Computed values

Sc₂Co₂Al (Immm)
functional: r2SCAN
volume: 15.8 Å³/atom

Au2Cd3 (P-3m1)
functional: r2SCAN
volume: 21.2 Å³/atom